The (100) surface of ZrCuGa [Pnma] (12.9 Å film) was studied in hybrid DFT (HSE06), where its density of states within about 0.2 eV of the Fermi level equals 0.538 states/eV per atom.

A (100) film of AgAl₂Cu₄ (approximately 8 Å thick, indexed in the ordered unit cell, with Rh on the outermost Ag sites) was studied in hybrid DFT (HSE06), where its density of states within about 0.2 eV of the Fermi level equals 0.307 states/eV per atom.

Within DFT (LDA), NbTaVW [F4̄3m] is found to have a density of states within about 0.2 eV of the Fermi level of 1.268 states/eV per atom and a mean Fermi velocity of 5.040 10⁵ m/s.

Within DFT (r2SCAN), a (100) film of PdSb₂Zr (approximately 8 Å thick, indexed in the ordered unit cell, with As on the outermost Sb sites) (remark: doubtful) is found to have a density of states within about 0.2 eV of the Fermi level of 0.623 states/eV per atom.